Simulation summary

According to Tersoff (force field), ordered Ge0.625Si0.375 in Pm, monoclinic (biaxially strained by +3.6% in the (001) plane) has a lowest optical-branch frequency at the BZ center (negative for an imaginary mode) of 110.6 1/cm. According to r²SCAN, ScCu2Al3 in P6/mmm has a lowest optical-branch frequency at the BZ center (negative for an imaginary mode) of 90.87 1/cm. According to GGA-PBEsol, Ba2ScNbO6 in C2/m, monoclinic (with the lattice vectors of Sr2ScNbO6) has a lowest optical-branch frequency at the BZ center (negative for an imaginary mode) of 53.68 1/cm, an average high-frequency dielectric constant of 5.267 and a zero-frequency electronic refractive index (directional average) of 2.295. According to GGA-PBEsol, scheelite-type YVO4 has a lowest optical-branch frequency at the BZ center (negative for an imaginary mode) of 148.3 1/cm. At the r2SCAN+D3(BJ) level, HfZrTiS6 in P3m1, trigonal (+1.5% uniaxial strain parallel to [11-20]) shows a lowest optical-branch frequency at the BZ center (negative for an imaginary mode) of 20.41 1/cm. At the MACE-MPA-0+D3(BJ) (machine-learned potential) level, ordered BeSe0.5Te0.5 in I-42d, tetragonal shows a lowest optical-branch frequency at the BZ center (negative for an imaginary mode) of 112.4 1/cm. According to GGA-PBEsol, LaGaOSe2 in Aem2, orthorhombic has a lowest optical-branch frequency at the BZ center (negative for an imaginary mode) of -110.0 1/cm. According to PET-OMat-S (machine-learned potential), EuNiZnAl2 in I4mm, tetragonal has a lowest optical-branch frequency at the BZ center (negative for an imaginary mode) of 105.4 1/cm.